First-principles data

## aluminium arsenide (F-43m, cubic), Ge substituting for Al at the (110) antiphase boundary, with an in-plane translation away from the ideal structure, q = +1
HSE06 on r2SCAN geometries results
remark: not checked against measurements; the reference site may not be converged
segregation energy (on the site nearest the fault plane, negative if bound): -0.864 eV

## originally pristine α-quartz SiO2(0001) siloxane surface that has adsorbed 1.4 HCl per square nanometer, removal of one surface atom as H2O(g), surface area of 1.44 nm² per cell
rev-vdW-DF2//r2SCAN+rVV10 results
remark: not checked against measurements; a rebuilt layer, which a real surface needn't reach; an upper bound
removal energy (at the easiest site found, with any ligands taken from the surface): 4.74 eV

## interstitial O near the interface of SiO2 on Si3N4, 1.9 Å into the amorphous SiO2 from interface 1, bonded to 2 Si at charge +2, bonded to 2 Si at charge -2
TASK results
remark: one site in one model; includes a wider rearrangement of the stack; the defect moves or rebonds away from this site; not converged with the cell's size; the same calculation in HSE06 missed its lab check
transition level above valence band of amorphous Si3N4 (+1/0): 0.52 eV

## single Al atom on freestanding monolayer 1H-MoS2 with a top-and-bottom S pair both substituted by O
rev-vdW-DF2 on r2SCAN+rVV10 geometries results
remark: the same calculation in r2SCAN+rVV10 missed its lab check
binding energy (at its deepest site, against the free atom, positive if bound): 2.19 eV
energy relative to the free atom (at the transition state for passing through): 1.73 eV
energy relative to an adatom on the pristine sheet (at its deepest site): -0.70 eV
energy relative to an adatom on the pristine sheet (at the transition state for passing through): 3.23 eV

## alpha-trisilicon tetranitride, strontium dopant on a silicon site, 6c site, 4-fold coordinated by nitrogen, average site–N distance 1.74 Å
r2SCAN results
unpaired electrons (charge +3): 1
unpaired electrons (charge +2): 0.0
unpaired electrons (charge 0): 0.0
unpaired electrons (charge -1): 1
unpaired electrons (charge -2): 0.0

## an isolated pair of neutral Rb and Zr atoms, lowest electronic state found
scalar-relativistic r2SCAN results
highest occupied orbital energy (1.3 Å apart): -3.52 eV
highest occupied orbital energy (1.4 Å apart): -3.36 eV
highest occupied orbital energy (1.5 Å apart): -3.29 eV
highest occupied orbital energy (1.6 Å apart): -3.22 eV
highest occupied orbital energy (1.8 Å apart): -3.14 eV
highest occupied orbital energy (2 Å apart): -2.99 eV

## surface reaction CH3CHC(O)CCHCHC(ads) + O(ads) → CH3CC(O)CCHCHC(ads) + OH(ads) on Ir(111)
harmonic transition-state theory on rev-vdW-DF2 results
remark: this method missed its lab check on barriers
log10 of the forward rate constant in s⁻¹ (200 °C, per site at unit coverages): 1.3
log10 of the forward rate constant in s⁻¹ (300 °C, per site at unit coverages): 3.4
log10 of the forward rate constant in s⁻¹ (400 °C, per site at unit coverages): 4.9
log10 of the backward rate constant in s⁻¹ (300 °C, per site at unit coverages): 4.2

## CHOH* → HCO* + H* on the Mo/N-terminated β-Mo2N(001) surface
optB88-vdW//rev-vdW-DF2 results
remark: the same calculation in rev-vdW-DF2 missed its lab check; the program warned about an electronic state
activation barrier from the adsorbed reactant: 0.64 eV